First-principles data

[DFT (r2SCAN)] Fe2Ga (P-3m1): c12 = 111.1 GPa, c13 = 71.46 GPa, c33 = 320.1 GPa, c44 = 68.18 GPa, largest on-site spin moment = 2.641 μ_B, Voigt-Reuss-Hill Poisson ratio ν_VRH = 0.309
[revPBE0] trigonal In2Al4As3P3 (P3m1), +1.5% biaxial strain in the (0001) plane, other dimensions held: calculated bandgap = 2.36 eV
[DFT (r2SCAN)] Zr3TiS8 (Cmmm): atomic volume = 22.4 Å³ per atom
[DFT (PBEsol)] Hf2RuNiBi2 (I-42d): conduction-band effective mass = 0.58 m₀